Simulation summary

SrPbSn$_{2}$O$_{6}$ [#121], uniaxially strained by -1.5% along [110] by DFT (PBE) => mean ε$_{trans}$ 0.398 %
Sc$_{3}$InAlN$_{5}$ [#160], uniaxially strained by -2% along [1$\bar{1}$00] by DFT (PBE) => mean ε$_{trans}$ 0.501 %
4H-Au [P63/mmc], +0.75% uniaxial strain along [0001] by DFT (PBEsol) => mean ε$_{trans}$ -0.294 %
SnPbSeTe [P4/mmm], -1.5% uniaxial strain along [001] by DFT (r2SCAN) => mean ε$_{trans}$ 0.104 %
Cu$_{2}$NiO$_{3}$ [#131], uniaxially strained by +2.4% along [110] by DFT (PBE) => mean ε$_{trans}$ -1.022 %
CoGa$_{3}$ [#136], uniaxially strained by -1.5% along [001] by DFT (PBEsol) => mean ε$_{trans}$ 0.404 %
Sn$_{5}$STe$_{4}$ [#139], uniaxially strained by -0.75% along [001] by DFT (PBE) => mean ε$_{trans}$ 0.048 %
ZnS [P3m1], +0.8% uniaxial strain along [1-100] by DFT (r2SCAN) => mean ε$_{trans}$ -0.228 %
Dion–Jacobson layered perovskite CsLaNb$_{2}$O$_{7}$, uniaxially strained by +1.5% along [001] by DFT (PBEsol) => mean ε$_{trans}$ -0.265 %
Zr3P2S3 [P-62m], -0.5% uniaxial strain along [0001] by DFT (PBEsol) => mean ε$_{trans}$ 0.060 %
6H-ZnSe, uniaxially strained by +3% along [1$\bar{1}$00] by DFT (PBEsol) => mean ε$_{trans}$ -0.870 %
SnCd$_{3}$Se$_{2}$Te$_{2}$ [#99], uniaxially strained by -0.8% along [110] by rev-vdW-DF2 => mean ε$_{trans}$ 0.199 %
Ba$_{3}$In$_{2}$O$_{6}$ [#139], uniaxially strained by -1.2% along [001] by DFT (PBEsol) => mean ε$_{trans}$ 0.306 %
Sn5Ge2Si3 [R3m], +1.5% uniaxial strain along [0001] by DFT (PBE) => mean ε$_{trans}$ -0.323 %
BaSrHf2O6 (barium strontium hafnium oxide) [P4/mmm], -1% uniaxial strain along [001] by DFT (r2SCAN) => mean ε$_{trans}$ 0.194 %
TaWSe$_{2}$Te$_{2}$ [#187], uniaxially strained by -3% along [1$\bar{1}$00] by rev-vdW-DF2 => mean ε$_{trans}$ 0.662 %
Fe$_{2}$Co$_{5}$Ni [#123], uniaxially strained by +2% along [001] by DFT (PBEsol) => mean ε$_{trans}$ -0.634 %
Ge$_{3}$Si$_{3}$N$_{8}$ [#166], uniaxially strained by -2.4% along [0001] by DFT (PBEsol) => mean ε$_{trans}$ 0.325 %
AuCu$_{2}$ [#139], uniaxially strained by -1% along [110] by DFT (PBEsol) => mean ε$_{trans}$ 0.353 %
ScInN2 [P4/mmm], -0.75% uniaxial strain along [001] by DFT (PBEsol) => mean ε$_{trans}$ 0.211 %
Y$_{3}$Ni$_{6}$Si$_{2}$ [#229], uniaxially strained by +1.2% along [111] by DFT (PBE) (remark: doubtful) => mean ε$_{trans}$ -0.276 %
BaMoS$_{4}$ [#88], uniaxially strained by -2% along [001] by DFT (r2SCAN) => mean ε$_{trans}$ 0.693 %
CuGaS$_{2}$ [#123], uniaxially strained by +1% along [001] by DFT (PBEsol) => mean ε$_{trans}$ -0.242 %
TiTaTe$_{4}$ [#164], uniaxially strained by -1.5% along [11$\bar{2}$0] by PBE+D3(BJ) => mean ε$_{trans}$ 0.381 %
Al$_{2}$PAs [#156], uniaxially strained by -0.8% along [0001] by DFT (PBEsol) => mean ε$_{trans}$ 0.170 %
Ga$_{4}$SeS$_{3}$ [#156], uniaxially strained by -2.4% along [1$\bar{1}$00] by PBE+D3(BJ) => mean ε$_{trans}$ 0.552 %
YBaCuFeO$_{5}$ [#99], uniaxially strained by -1.5% along [001] by DFT-LDA => mean ε$_{trans}$ 0.227 %
ZrTi3O8 [P-4m2], +3% uniaxial strain along [001] by DFT (PBE) => mean ε$_{trans}$ -0.930 %
WVS3Se [P3m1, no. 156], +1% uniaxial strain along [11-20] by PBE+D3(BJ) => mean ε$_{trans}$ -0.187 %
Ba$_{2}$MnSnO$_{6}$ [#164], uniaxially strained by -1% along [0001] by DFT (PBE) => mean ε$_{trans}$ 0.103 %
Li$_{4}$NiHg$_{2}$Sn [#160], uniaxially strained by +1.6% along [0001] by DFT (r2SCAN) => mean ε$_{trans}$ -0.308 %
GeSiCSn [#156], uniaxially strained by +3.6% along [0001] by DFT (PBEsol) => mean ε$_{trans}$ -0.455 %